Within r²SCAN, an O atom (bonded to 2 In and 2 Zn; 2.72 Å from the defect) at an O vacancy holding one H (charge +1; as H on metal; the missing O was bonded to 3 In and 1 Zn; nearest metals Zn at 1.8 Å, In at 2.1 Å, In at 2.4 Å, In at 2.5 Å and Ga at 3.6 Å) in InGaZnO4 with an amorphous structure (remark: such values missed their lab check; a learned potential made the glass) is found to have a ¹⁷O NMR quadrupolar coupling parameter C_Q of -1.98 MHz and an electric field gradient asymmetry parameter of 0.80.